We ran ωB97X-D3(BJ) on the transition state of the gas-phase addition MoOCl3 + HI → Mo(OH)Cl3I (doublet path) and found that its r_H–I (breaking bond) is 1.89 angstrom, its bond order (Mayer) of the H–I bond undergoing cleavage is 0.50, its forming Mo–I bond length is 2.90 angstrom, its Mo–I Mayer bond order (forming bond) is 0.67, its forming H–O bond length is 1.25 angstrom and its H–O Mayer bond order (forming bond) is 0.38. We ran HSE06 ΔSCF on r²SCAN+rVV10 geometries on an F atom (bonded to Si, and to Hf of the surface) of intact adsorbed SiMe3F on hydroxylated monoclinic HfO2(-111), with 2.3 terminal OH and 2.3 bridging OH per nm² (coverage 0.76 per nm²) (remark: not checked against measurements; at best metastable, as a reacted form is lower) and found that its core-level F 1s binding-energy shift (relative to F bonded to Si in gaseous SiMe3F) is 0.38 eV.